- CsMo30Sb12P24 (Pmm2): r2SCAN+rVV10 magnetic moment 0.00 μB per atom
- ZnBe4Se5 (C2): r2SCAN+rVV10 magnetic moment 0.00 μB per atom
- SrCa2O3 (I4/mmm): HSEsol magnetic moment 0.00 μB per atom
- K5CuSb2 (R-3m): r2SCAN+rVV10 magnetic moment 0.00 μB per atom
- Nb4WCN4 (Amm2): r²SCAN magnetic moment 0.00 μB per atom
- zinc-blende MnS: r²SCAN magnetic moment 0.00 μB per atom
- LiCuO2 (C2/m): HSEsol magnetic moment 0.00 μB per atom
- Al6Ge5 (R-3c): r²SCAN magnetic moment 0.00 μB per atom
- beta-Nb2C (P-31m): r²SCAN magnetic moment 0.00 μB per atom
- Sc3Zr6Ga2Ge6Te (Pmmn): r²SCAN magnetic moment 0.00 μB per atom
- Li6Rh4Pt8Ge3Si3 (C2/m): r²SCAN magnetic moment 0.00 μB per atom
- CaHf2Ti2N5 (C2/m): r²SCAN magnetic moment 0.00 μB per atom